DFT results

Q: What does rev-vdW-DF2//r2SCAN+rVV10 give for the reaction HfCp(NMe2)3 → C11H22HfN3* + H* (by C-H scission; HfCp(NMe2)3 = (cyclopentadienyl)tris(dimethylamido)hafnium) at a full inhibitor layer of pivalic acid (bound by tBuCOOH → C5H9O2* + ½ H2; 3.4 per nm²) on bare Cu(111) (1.48 nm² cell) (remark: not checked against measurements; a product has no bond to the surface, and might desorb; the inhibitors move aside, over an unknown barrier)?
A: The reaction energy (from the separated reactants to the adsorbed products) is 0.62 eV.